DFT results

Task: estimate the DFT (PBEsol) result for BaSr3Au4Sn4 (C2/m).
Answer: density of states within about 0.4 eV of the Fermi level 0.553 states/eV per atom

Q: What does r2SCAN meta-GGA give for Au-site In in Au₂Nb (P6/mmm) (1/18 substitution)?
A: The density of states within about 0.4 eV of the Fermi level is 0.519 states/eV per atom.

Task: estimate the HSE06 hybrid DFT result for CuYBC (P4/nmm).
Answer: density of states within about 0.4 eV of the Fermi level 0.206 states/eV per atom

Task: estimate the r2SCAN meta-GGA result for neutral antisite Rh on the Zr sublattice in RhZrAs (P31m) (cell size N_atoms = 27).
Answer: density of states within about 0.4 eV of the Fermi level 0.520 states/eV per atom

Q: What does DFT-LDA give for Ta3MoS6Se2 (Imm2)?
A: The density of states within about 0.4 eV of the Fermi level is 0.552 states/eV per atom.

Q: What does DFT (PBEsol) give for Y-site Lu (12-fold site) in Y₄O (Pm-3m) (1/32 substitution)?
A: The density of states within about 0.4 eV of the Fermi level is 1.111 states/eV per atom.

Task: estimate the DFT (PBEsol) result for YMnNi4 (F-43m).
Answer: density of states within about 0.4 eV of the Fermi level 0.844 states/eV per atom, spin polarisation near the Fermi level -33.69 % and largest spin moment on one atom 3.929 μB

Task: estimate the optB88-vdW result for Al₂Ga₃P₃Sb₂ (R3m).
Answer: density of states within about 0.4 eV of the Fermi level 0.047 states/eV per atom